Calculated properties

Within rev-vdW-DF2, lead zirconium oxide (space group P4mm, tetragonal) (+2% (001) biaxial strain, out-of-plane dimension fixed) is found to have a hole conductivity effective mass (directional harmonic mean) of 0.608 mₑ.
TiMg2GeO6 (space group R3, rhombohedral) was studied in r2SCAN+rVV10, where its hole conductivity effective mass (directional harmonic mean) equals 1.592 mₑ.
MoHfCdO6 (space group P312, trigonal) was studied in LDA+U, where its hole conductivity effective mass (directional harmonic mean) equals 1.024 mₑ.
Within DFT (LDA), Pt3Cs2S2Se2 (space group Fmm2, orthorhombic) is found to have a hole conductivity effective mass (directional harmonic mean) of 1.094 mₑ.